compound	case	theory	remark	infrared intensity (per cell, field normal to the surface) [km/mol]
α-cristobalite SiO2(101) with 4.9 single silanols per nm²	band of the bend of OH bonded to Hf and Si (mixed with the wag of NH2 bonded to Hf and N; 2 modes per cell) at the reacting site after the step O-HfCl3* + N2H4 → O-HfCl2(NHNH2)* + HCl (earlier: HfCl4 binds at O-H and loses Cl as HCl), 1.6 nm² cell	rev-vdW-DF2	not checked against measurements; the product may have lower forms	290
H-covered Si(001)-2×1	band of the scissor of SiH2 bonded to two Si (2 modes per cell) at the reacting site before the step H* + H* → H2(g) (with one atom from each of two neighbouring top atoms that aren't dimerised (SiH-H and SiH-H); each site atom also has an outer H), 2.4 nm² cell	PBEsol	not checked against measurements	20